Simulation summary

| formula | case | method | remark | result |
|---|---|---|---|---|
| bare a-Al2O3 | reaction MoO2Cl2 → MoO2Cl* + Cl* at a full inhibitor layer of (dimethylamino)trimethylsilane (bound by SiMe3(NMe2) → SiC4H12N* + CH3*; 0.9 per nm²), 1.11 nm² supercell, gas pressure 10 Pa | transition-state theory on optB88-vdW//r2SCAN+rVV10 | not checked against measurements; one patch of a glass that a learned potential made; the product can fall back, so it assumes a further step that takes 1 s; with estimated vibrations | common logarithm of the net per-site reaction rate in s⁻¹ at 250 °C, competition from other reactions ignored -5.8; common logarithm of the net per-site reaction rate in s⁻¹ at 400 °C, competition from other reactions ignored -6.5; common logarithm of the net per-site reaction rate in s⁻¹ at 550 °C, competition from other reactions ignored -8.0 |
| a-SiO2 in the dried state (surface concentration of free OH: 1.4/nm²) with Si sites that are strained and exposed | reaction O-H* + SnCl4 → O-SnCl3* + HCl, 1.45 nm² supercell, gas pressure 10 Pa | transition-state theory on HSE06-D3(BJ)//r2SCAN+rVV10 | r2SCAN+rVV10 missed its lab check on sticking probabilities; one patch of a glass that a learned potential made; the slab has a lower form; with estimated vibrations | common logarithm of the net per-site reaction rate in s⁻¹ at 150 °C, competition from other reactions ignored -2.0; common logarithm of the net per-site reaction rate in s⁻¹ at 250 °C, competition from other reactions ignored -1.6; common logarithm of the net per-site reaction rate in s⁻¹ at 350 °C, competition from other reactions ignored -1.3; common logarithm of the net per-site reaction rate in s⁻¹ at 450 °C, competition from other reactions ignored -1.1 |
| amorphous HfO2 surface bearing 6.7 OH groups per nm² | reaction pyrrole → NC4H4* + H* (by N-H scission), 1.19 nm² supercell, gas pressure 10 Pa | transition-state theory on rev-vdW-DF2//r2SCAN+rVV10 | this method missed its lab check on sticking probabilities; a higher saddle may lie on the way; an approximate top, which may be no true saddle; one patch of a glass that a learned potential made; the product can fall back, so it assumes a further step that takes 1 s; with estimated vibrations | common logarithm of the net per-site reaction rate in s⁻¹ at 150 °C, competition from other reactions ignored -7.2; common logarithm of the net per-site reaction rate in s⁻¹ at 250 °C, competition from other reactions ignored -8.3; common logarithm of the net per-site reaction rate in s⁻¹ at 350 °C, competition from other reactions ignored -9.0; common logarithm of the net per-site reaction rate in s⁻¹ at 450 °C, competition from other reactions ignored -9.5 |
| OH- and NH-terminated β-Si3N4(0001) (6.0 OH/nm², 6.0 NH/nm²) | reaction Mo(CO)6 → Mo(CO)5* + CO, 1.50 nm² supercell, gas pressure 10 Pa | transition-state theory on r2SCAN+rVV10 | this method missed its lab check on sticking probabilities; the slab has a lower form | common logarithm of the net per-site reaction rate in s⁻¹ at 150 °C, competition from other reactions ignored -11.0; common logarithm of the net per-site reaction rate in s⁻¹ at 250 °C, competition from other reactions ignored -8.9; common logarithm of the net per-site reaction rate in s⁻¹ at 350 °C, competition from other reactions ignored -7.5; common logarithm of the net per-site reaction rate in s⁻¹ at 450 °C, competition from other reactions ignored -6.4 |
| bare ruthenium(0001) | reaction RuO4 → RuO3* + O* at a full inhibitor layer of butyl(dimethylamino)dimethylsilane (bound by SiMe2(nBu)(NMe2) → SiC8H20N* + ½ H2; 1.9 per nm²), less one molecule per cell,, 1.57 nm² supercell, gas pressure 10 Pa | transition-state theory on optB88-vdW//r2SCAN+rVV10 | not checked against measurements; an unconfirmed saddle; its electronic state is in doubt; with estimated vibrations | common logarithm of the net per-site reaction rate in s⁻¹ at 150 °C, competition from other reactions ignored 4.3; common logarithm of the net per-site reaction rate in s⁻¹ at 250 °C, competition from other reactions ignored 4.3; common logarithm of the net per-site reaction rate in s⁻¹ at 350 °C, competition from other reactions ignored 4.2 |
| bare tungsten(110) | reaction Hf(NEtMe)4 → Hf(NEtMe)3* + NEtMe* (Hf(NEtMe)4 = tetrakis(ethylmethylamido)hafnium) at a full inhibitor layer of trimethoxy(propyl)silane (bound by Si(nPr)(OMe)3 → SiC5H13O2* + CH2O* + ½ H2; 2.0 per nm²), 1.48 nm² supercell, gas pressure 10 Pa | transition-state theory on r2SCAN+rVV10 | not checked against measurements; from a constrained structure, not a true saddle; the final products' energy is unknown; the inhibitors move aside, over an unknown barrier; with estimated vibrations | common logarithm of the net per-site reaction rate in s⁻¹ at 150 °C, competition from other reactions ignored -45.6; common logarithm of the net per-site reaction rate in s⁻¹ at 250 °C, competition from other reactions ignored -38.3; common logarithm of the net per-site reaction rate in s⁻¹ at 350 °C, competition from other reactions ignored -33.2 |